DFT results

[vdW-DF2] C10O10Tc2 (C2/c) (remark: doubtful): mean electron mass = 2.37 m_e
[r²SCAN] BiAlO3 (C2/m) (remark: doubtful: two programs disagree under PBEsol): mean electron mass = 0.73 m_e